Calculated properties

| formula | system | theory | result |
|---|---|---|---|
| the transition state of the gas-phase ligand exchange Mo(N(CH3)2)4 + AlH3 → MoH(N(CH3)2)3 + AlH2(N(CH3)2) | singlet path, step 2 of 2 | ωB97X-D3(BJ) | r_Mo–N (bond cleaved in the reaction) 2.36 angstrom; Mayer bond order (MBO) of the Mo–N bond cleaved during the reaction 0.33; r_Al–H (bond cleaved in the reaction) 1.73 angstrom; Mayer bond order (MBO) of the Al–H bond cleaved during the reaction 0.49; d(Mo–H) for the bond formed by the reaction 1.84 angstrom; Mayer bond order of the Mo–H bond formed in the reaction 0.47 |
| the transition state of the gas-phase reaction Mo(N(CH3)2)4 + cyclo[NHSiH2NHSiH2] → Mo(cyclo[NSiH2NHSiH2])(N(CH3)2)3 + HN(CH3)2 | singlet path; second reactant: a molecular model of a silazane ring of two Si; surface modeled: silicon nitride | ωB97X-D3(BJ) | breaking Mo–N bond length 2.14 angstrom; Mayer bond order of the breaking Mo–N bond 0.62; breaking H–N bond length 1.23 angstrom; Mayer bond order of the breaking H–N bond 0.50; forming Mo–N bond length 2.39 angstrom; BO_Mayer(Mo–N) of the forming bond 0.37 |